DFT results

HSE run on an O dangling bond (backed by one Si) with added H near the interface of SiO2 on Si0.75Ge0.25(110) strained to Si, 5.8 Å into the amorphous SiO2 from interface 1 (remark: one site in one model; a lower structure may be missing; this method missed its lab check) finished: binding energy (positive if bound) relative to interstitial H 5.2 Å into the amorphous SiO2 (Fermi level at the VBM of Si0.75Ge0.25) = 3.35 eV, binding energy (positive if bound) relative to interstitial H 5.2 Å into the amorphous SiO2 (Fermi level at mid-gap of Si0.75Ge0.25) = 3.35 eV, binding energy (positive if bound) relative to interstitial H 5.2 Å into the amorphous SiO2 (Fermi level at the CBM of Si0.75Ge0.25) = 3.35 eV